In5Pd4Ir (P4/mmm)
functional: r²SCAN
Ir 5d PDOS at EF (states/eV/Ir atom): 0.46
Pd 4d PDOS at EF (states/eV/Pd atom): 0.20
In 5s PDOS at EF (states/eV/In atom): 0.064
In 5p PDOS at EF (states/eV/In atom): 0.26

Co5Y2B2 (Cmcm)
functional: r²SCAN
Y 4d PDOS at EF (states/eV/Y atom): 0.33
Co 3d PDOS at EF (states/eV/Co atom): 0.74
B 2p PDOS at EF (states/eV/B atom): 0.16

Cu3Ti2Zr3 (Immm)
functional: r²SCAN
Zr 4d PDOS at EF (states/eV/Zr atom): 1.09
Ti 3d PDOS at EF (states/eV/Ti atom): 0.96
Cu 3d PDOS at EF (states/eV/Cu atom): 0.15

RuFe2Ti3 (P4/mmm)
functional: r²SCAN
Ti 3d PDOS at EF (states/eV/Ti atom): 0.25
Fe 3d PDOS at EF (states/eV/Fe atom): 0.44
Ru 4d PDOS at EF (states/eV/Ru atom): 0.11